Calculations on wurtzite Al0.67Sc0.33N with B on 2.08% of the cation sites (stress-free, one quasi-random Al31Sc16BN48 cell) with DFT (LDA) yield an open-circuit LA velocity along c, v_L^D of 8.60 km/s. With r2SCAN+rVV10, we obtain for wurtzite Ga0.75Sc0.25N alloyed with B at 12.5% of the cation sites (no applied stress, one SQS realization with cell contents Ga30Sc12B6N48) (remark: not checked against measurements) an open-circuit LA velocity along c, v_L^D of 7.45 km/s. With DFT-r2SCAN, we obtain for wurtzite AlN with B on 8.33% of the cation sites, with the dopants confined to every second basal plane (stress-free, Al44B4N48 cell) an open-circuit LA velocity along c, v_L^D of 11.32 km/s. Calculations on wurtzite Al0.67Sc0.33N alloyed with Ga at 16.7% of the cation sites ((0001) film, +2% biaxial strain, one Al24Sc16Ga8N48 SQS) with DFT (LDA) (remark: not checked against measurements) yield an open-circuit LA velocity along c, v_L^D of 7.84 km/s. With r2SCAN+rVV10, we obtain for wurtzite AlN co-doped with Ca (8.33% of cation sites) and Si (8.33% of cation sites) ((0001) film, -1% biaxial strain, one Al40Ca4Si4N48 SQS) (remark: not checked against measurements) an open-circuit LA velocity along c, v_L^D of 10.69 km/s. With r2SCAN+rVV10, we obtain for wurtzite Al0.75Sc0.25N with Si on 6.25% of the cation sites and compensating vacancies on 2.08% of the cation sites ((0001) film at +3% biaxial strain, one quasi-random Al32Sc12Si3N48 cell) (remark: not checked against measurements) an open-circuit LA velocity along c, v_L^D of 8.66 km/s. With DFT (LDA), we obtain for wurtzite GaN co-doped with Zn (8.33% of cation sites) and Ti (8.33% of cation sites) ((0001) film, +2% biaxial strain, one Ga40Zn4Ti4N48 SQS) (remark: not checked against measurements) an open-circuit LA velocity along c, v_L^D of 7.51 km/s. Calculations on wurtzite AlN with Ca on 8.33% of the cation sites and Ti on 8.33% of the cation sites ((0001) film at 0% biaxial strain, one quasi-random Al40Ca4Ti4N48 cell) with DFT-PBEsol (remark: not checked against measurements) yield an open-circuit LA velocity along c, v_L^D of 9.56 km/s. With DFT-r2SCAN, we obtain for wurtzite Al0.75Sc0.25N with Ga on 16.7% of the cation sites ((0001) film at -2% biaxial strain, one quasi-random Al28Sc12Ga8N48 cell) (remark: not checked against measurements) an open-circuit LA velocity along c, v_L^D of 9.22 km/s. Calculations on wurtzite GaN alloyed with Y at 33.3% of the cation sites ((0001) film, 0% biaxial strain, one Ga32Y16N48 SQS) with DFT-r2SCAN (remark: not checked against measurements) yield an open-circuit LA velocity along c, v_L^D of 6.52 km/s. With DFT-PBEsol, we obtain for wurtzite GaN co-doped with Sr (8.33% of cation sites) and Ti (8.33% of cation sites) (no applied stress, one SQS realization with cell contents Ga40Sr4Ti4N48) (remark: not checked against measurements) an open-circuit LA velocity along c, v_L^D of 7.18 km/s. Calculations on wurtzite ZnO with Be on 25% of the cation sites (stress-free, one quasi-random Zn36Be12O48 cell) with DFT-HSE06 (remark: not checked against measurements) yield an open-circuit LA velocity along c, v_L^D of 6.67 km/s. With DFT (LDA), we obtain for wurtzite GaN co-doped with Zn (16.7% of cation sites) and Hf (16.7% of cation sites) ((0001) film, 0% biaxial strain, one Ga32Zn8Hf8N48 SQS) (remark: not checked against measurements) an open-circuit LA velocity along c, v_L^D of 6.44 km/s. With DFT-HSE06, we obtain for Ca-doped wurtzite GaN with 12.5% cation substitution and compensating N vacancies on 4.17% of N sites (no applied stress, one SQS realization with cell contents Ga42Ca6N46) (remark: not checked against measurements) an open-circuit LA velocity along c, v_L^D of 7.23 km/s. Calculations on hexagonal wurtzite ZnO containing magnesium on 25% of cation sites, arranged as whole columns along [0001] (variable-cell relaxation to zero stress, Zn36Mg12O48 supercell) with DFT-r2SCAN (remark: not checked against measurements) yield an open-circuit LA velocity along c, v_L^D of 6.75 km/s. Calculations on wurtzite Al0.67Sc0.33N alloyed with Y at 4.17% of the cation sites (no applied stress, one SQS realization with cell contents Al30Sc16Y2N48) with DFT (LDA) yield an open-circuit LA velocity along c, v_L^D of 8.24 km/s. Calculations on anion-substituted WZ GaN ([P] = 4.17% of anions) (variable-cell relaxation to zero stress, Ga48P2N46 supercell) with DFT-r2SCAN (remark: not checked against measurements) yield an open-circuit LA velocity along c, v_L^D of 8.05 km/s. With DFT-HSE06, we obtain for wurtzite ZnO co-doped with Na (25% of cation sites) and Ga (25% of cation sites) (no applied stress, one SQS realization with cell contents Zn24Na12Ga12O48) (remark: not checked against measurements) an open-circuit LA velocity along c, v_L^D of 5.95 km/s. With DFT (LDA), we obtain for wurtzite AlN alloyed with Y at 33.3% of the cation sites ((0001) film, +1% biaxial strain, one Al32Y16N48 SQS) (remark: not checked against measurements) an open-circuit LA velocity along c, v_L^D of 7.84 km/s. Calculations on wurtzite GaN co-doped with Li (4.17% of cation sites) and Si (8.33% of cation sites) (no applied stress, one SQS realization with cell contents Ga42Si4Li2N48) with DFT-PBEsol (remark: not checked against measurements) yield an open-circuit LA velocity along c, v_L^D of 8.10 km/s. With DFT-HSE06, we obtain for wurtzite GaN with Zn on 4.17% of the cation sites and Nb on 2.08% of the cation sites (stress-free, one quasi-random Ga45Zn2NbN48 cell) (remark: not checked against measurements) an open-circuit LA velocity along c, v_L^D of 7.98 km/s. Calculations on wurtzite Ga0.75Sc0.25N alloyed with Lu at 16.7% of the cation sites (no applied stress, one SQS realization with cell contents Ga28Sc12Lu8N48) with DFT-PBEsol (remark: not checked against measurements) yield an open-circuit LA velocity along c, v_L^D of 5.87 km/s. Calculations on wurtzite GaN co-doped with Ca (4.17% of cation sites) and Ti (4.17% of cation sites) (no applied stress, one SQS realization with cell contents Ga44Ca2Ti2N48) with DFT (LDA) (remark: not checked against measurements) yield an open-circuit LA velocity along c, v_L^D of 7.81 km/s. With r2SCAN+rVV10, we obtain for B4 ZnO with 6.25 uncompensated O vacancies per 100 O sites (variable-cell relaxation to zero stress, Zn48O45 supercell) (remark: not checked against measurements) an open-circuit LA velocity along c, v_L^D of 6.10 km/s. Calculations on wurtzite AlN alloyed with B at 20.8% of the cation sites (no applied stress, one SQS realization with cell contents Al38B10N48) with DFT-HSE06 yield an open-circuit LA velocity along c, v_L^D of 11.34 km/s. With DFT (LDA), we obtain for Al0.75Sc0.25N (wurtzite), Zr content 6.25% of cation sites, compensating cation vacancies 2.08% of cation sites ((0001) film, +1% biaxial strain, one Al32Sc12Zr3N48 SQS) (remark: not checked against measurements) an open-circuit LA velocity along c, v_L^D of 8.33 km/s. With DFT-PBEsol, we obtain for wurtzite GaN co-doped with Sr (8.33% of cation sites) and Ge (8.33% of cation sites) (no applied stress, one SQS realization with cell contents Ga40Sr4Ge4N48) (remark: not checked against measurements) an open-circuit LA velocity along c, v_L^D of 7.23 km/s. With DFT-HSE06, we obtain for ZnO (wurtzite), Hf content 4.17% of cation sites, compensating cation vacancies 4.17% of cation sites (no applied stress, one SQS realization with cell contents Zn44Hf2O48) (remark: not checked against measurements) an open-circuit LA velocity along c, v_L^D of 5.13 km/s. With DFT-PBEsol, we obtain for wurtzite GaN co-doped with Mg (16.7% of cation sites) and Zr (16.7% of cation sites) (no applied stress, one SQS realization with cell contents Ga32Mg8Zr8N48) (remark: not checked against measurements) an open-circuit LA velocity along c, v_L^D of 6.86 km/s. With DFT (LDA), we obtain for hexagonal wurtzite GaN with a cation-site Mg fraction of 4.17% and an anion-site O fraction of 4.17% (no applied stress, one SQS realization with cell contents Ga46Mg2N46O2) (remark: not checked against measurements) an open-circuit LA velocity along c, v_L^D of 8.04 km/s. Calculations on wurtzite AlN with Zn on 4.17% of the cation sites and Si on 4.17% of the cation sites (stress-free, one quasi-random Al44Zn2Si2N48 cell) with DFT-PBEsol yield an open-circuit LA velocity along c, v_L^D of 10.65 km/s. With DFT-PBEsol, we obtain for wurtzite-structure AlN with an overall cation-site B fraction of 25% and the dopants placed only in every other basal plane (variable-cell relaxation to zero stress, Al36B12N48 supercell) an open-circuit LA velocity along c, v_L^D of 11.49 km/s.